When the (100) surface of GeSc2SeTe3 (Imm2) (8.7 Å film) is calculated with DFT (PBE), the electron affinity (EA) is 4.2 eV. When a Pb2ZrTiO6(010) slab (Amm2) (slab thickness = 16.0 Å) is calculated with DFT (PBEsol), the electron affinity (EA) is 3.1 eV. When a GaNbO4(100) slab (C2/m) (slab thickness = 11.9 Å) is calculated with DFT (PBEsol), the electron affinity (EA) is 4.4 eV. We ran DFT (r2SCAN) on a K2PtF6(10-10) slab (P-3m1) (slab thickness = 20.4 Å) and found that its electron affinity (EA) is 3.4 eV.